Calculated properties

## diamond-cubic Ge [Fd-3m], Mg on Ge's site, at the measured lattice, charge -1, spin 1/2, about Cs symmetry, nucleus: Ge with 4 Ge at 2.42 to 2.46 Å, 2.42 Å from the atom with the most spin, mean of 2 alike
DFT-HSE06 results
remark: not fully relaxed; probably depends on the cell's size; sensitive to the k-mesh; the isotropic part lacks core polarization
isotropic component of the germanium-73 hyperfine tensor: 2.48 MHz
b(⁷³Ge) (hyperfine tensor with A∥ = a + 2b): -1.65 MHz